r²SCAN+rVV10 predicts that rhombohedral Sr₂Ni₂Ge in R3̄m has an exfoliation energy (E_exf) of 50.0 meV/Å², an energy of exfoliation of 145 meV per atom, an E_exf (lower-energy stacking) of 57.8 meV/Å², a monolayer density of states at the Fermi level of 0.72 per eV per atom and a single-layer work function Φ of 3.24 eV. r²SCAN with HSE06 band edges gives F on O's site in CaZrGeO5 in P-1 (site 2i at 0.28 0.37 0.6) an emission linewidth at room temperature for hole capture by the -1 charge state of 0.78 eV. DFT-r2SCAN gives orthorhombic CuIrSiS₄ (101) in Imma (a half layer of Si termination above Cu, from the bulk band edges) an electron affinity of 4.15 eV. DFT-r2SCAN predicts that a randomly substituted solid solution of GaP₁₋ₓAsₓ (x = 0.107) in P6₃mc has a ΔH_mix of 2.3 meV per atom, a regular-solution interaction parameter of 0.049 eV per shared site, a density of 4.27 g/cm^3 and an excess volume relative to Vegard's law of -0.1 %. DD-RSH-CAM gives Li on Sr's site in Sr4Hf3SnO12 in P-1 (site 2i at 0.01 0.52 0.25) a (+/0) level relative to the valence band maximum of 1.60 eV, a (+/0) level's depth below the conduction band minimum of 5.67 eV, a (0/-) level relative to the valence band maximum of 1.89 eV and a (0/-) level's depth below the conduction band minimum of 5.37 eV. DFT-r2SCAN gives the point defect Va(Ge)⁰ in tetragonal SrZn₂Ge₂ in I4/mmm (Ge-rich growth conditions) an E_f of 1.09 eV. DFT-r2SCAN gives tetragonal Ca₅InAl₂ (001) in I4/mcm (a half layer of In termination above 2 Ca) an isotropic surface stress f (tensile positive) of -0.2 N/m. DFT-r2SCAN gives the (01-15) surface of Ba3(PO4)2 in R-3m (ending in 3 O over O) an ESS − EV (filled surface states) of 0.31 eV, an offset of the empty surface band minimum below the bulk CBM of 0.80 eV and an isotropic surface stress f (tensile positive) of 0.7 N/m. DFT-HSE06 gives orthorhombic SrGd₂O₄ (100) in Pnma (a half layer of Sr termination above O, O and Gd, from the bulk band edges) an electron affinity of -0.30 eV. r²SCAN+rVV10 with HSE06 band edges predicts that the point defect Sb(Ga) in monoclinic GaAl₂Sb₃ in Cc (remark: further charges may be stable) has a number of unpaired spins in charge state +2 of 0.00, a number of unpaired spins in charge state +1 of 1 and a number of unpaired spins in charge state 0 of 0.00. r²SCAN+U gives monoclinic manganese(II) arsenate (011) in P2₁/c (a half layer of O termination above Mn, a half layer of O and As) a surface formation energy of 0.52 J m-2. DFT-r2SCAN predicts that a self-trapped hole polaron in coesite (silica) has an energy gain upon self-trapping of 0.60 eV, an energy level above the valence band maximum of 1.96 eV and a distortion energy E_dist of 1.36 eV.